When CdIn2Br2Cl2 [C2/m] is calculated with r2SCAN+rVV10 shifted to the HSE06 gap, the RI (long-wavelength limit) is 2.18, the optical permittivity ε$_{opt}$ is 4.76, the index of refraction at 589 nm is 2.32, the static electronic birefringence is 0.108, the 589 nm birefringence is 0.148 and the Abbe number V$_d$ is 11.
We ran r2SCAN+rVV10 shifted to the HSE06 gap on orthorhombic Rb2OsI2Br4 [Fmmm, no. 69] and found that its computed onset–gap separation (E$_{onset}$ − E$_{gap}$) is 0.96 eV, its direct absorption edge (α = 10 μm⁻¹) is 2.29 eV, its direct absorption coefficient at 589 nm is 0.52 per μm and its ideal solar cell efficiency η (thickness L = 0.5 μm, direct absorption) is 11.3 %.
We ran r2SCAN meta-GGA on ZrPd8Al2 [C2/m] and found that its Al quadrupolar coupling magnitude is 4.00 MHz and its highest Al NQR frequency is 1.07 MHz.
When rhombohedral YInPo$_2$ [R$\bar{3}$m] is calculated with r2SCAN+rVV10, the average QTAIM atomic volume of Y is 17.6 Å3, the average QTAIM atomic volume of In is 30.4 Å3 and the average QTAIM atomic volume of Po is 46.7 Å3.
When trigonal Cs$_6$Po$_2$O [P$\bar{3}$m1] is calculated with HSE06 hybrid DFT, the computed E$_g$ (direct) is 2.37 eV, the computed fundamental gap including spin–orbit effects is 1.71 eV and the computed minimum vertical band gap in the presence of SOC is 1.77 eV.
When rhombohedral Sc$_4$Ir$_2$Ag intermetallic [R$\bar{3}$m] is calculated with r2SCAN meta-GGA, the bulk modulus B is 120 GPa.
When tetragonal Mg$_5$IrAg intermetallic [P4/mmm] is calculated with r2SCAN meta-GGA, the ε$_1$ at 633 nm is -13 and the ε″(633 nm) is 13.
We ran r2SCAN meta-GGA on tetragonal VPd$_5$Al intermetallic [P4/mmm] and found that its computed electronic band gap is 0.0 eV.